Calculated properties

According to DFT (PBEsol), TlCu2InCl6 [R-3] (at 1 GPa) has a calculated lowest direct band-gap energy E_dir of 1.389 eV.
According to r2SCAN+D4, InGaSSe [Cm] (-0.75% biaxial strain in the (001) plane) has a calculated lowest direct band-gap energy E_dir of 2.020 eV.
At the SG4 level, CaMg2Sb2 [P-3m1] (+1.5% uniaxial strain along [11-20], other dimensions held) shows a calculated lowest direct band-gap energy E_dir of 1.177 eV.
At the B1WC level, CdSnSeO6 [P312] shows a calculated lowest direct band-gap energy E_dir of 3.057 eV.
According to GW (G0W0 from r2SCAN), RbCl2 [I4/mmm] has a calculated lowest direct band-gap energy E_dir of 6.124 eV.
At the HSE06 hybrid DFT level, AgSc2AsSe2 [I-4m2] (+2% uniaxial strain along [100]) shows a calculated lowest direct band-gap energy E_dir of 2.375 eV, a strain energy of 1.482 meV per atom and an axial stress under uniaxial loading (tensile positive) of 0.595 GPa.
At the DD-RSH-CAM level, Ag2CaSnCl6 [R3] shows a calculated lowest direct band-gap energy E_dir of 5.596 eV.
According to HSEsol, TiS2 [R-3m] has a calculated lowest direct band-gap energy E_dir of 1.063 eV.
According to DD-RSH-CAM, GaAl2P3 [P3m1] (-2.4% biaxial strain in the (0001) plane) has a calculated lowest direct band-gap energy E_dir of 3.406 eV.
According to HSE06+D3, LaH2Br [R-3m] (at 6 GPa) has a calculated lowest direct band-gap energy E_dir of 3.652 eV.
According to r2SCAN meta-GGA, Ba3BeN2S [P4/mmm] has a calculated lowest direct band-gap energy E_dir of 0.500 eV.
According to r2SCAN meta-GGA, SrSiO3 (strontium metasilicate) [R3m] (on the lattice of SrCO3) has a calculated lowest direct band-gap energy E_dir of 3.110 eV.